BaBiO3 (Pm-3m), (221) surface / DFT (PBEsol) / surface energy: 0.54 J/m²
(11-23)-oriented Ta8Os surface (R-3) / r²SCAN+rVV10 / surface energy: 3.02 J/m²
(100)-oriented Gd3BiO3 surface (C2/m) / r2SCAN meta-GGA / surface energy: 0.72 J/m²
(10-11)-oriented Ba3As2P surface (P-62m) / r2SCAN meta-GGA / surface energy: 0.61 J/m²
(230)-oriented MgZn2BeO4 surface (Pmn21) / r2SCAN meta-GGA / surface energy: 1.29 J/m²
(001)-oriented AgHg2InTe4 surface (I-42m) / r²SCAN+rVV10 / surface energy: 0.23 J/m²
(010)-oriented Ni8Rh3 surface (C2/m) / r2SCAN meta-GGA / surface energy: 2.43 J/m²
(010)-oriented La3Ir surface (Pnma) / r2SCAN meta-GGA / surface energy: 0.75 J/m²
(111)-oriented Ru3Si surface (Fm-3m) / r2SCAN meta-GGA / surface energy: 1.84 J/m²
(102)-oriented Ag2BeSnS4 surface (I-42m) / r²SCAN+rVV10 / surface energy: 0.63 J/m²
Tl8S3Cl2 (C2/m), (10-1) surface / r²SCAN+rVV10 / surface energy: 0.28 J/m²
(221)-oriented BeSiSbP surface (Cc) / r2SCAN meta-GGA (remark: may be polar) / surface energy: 1.00 J/m²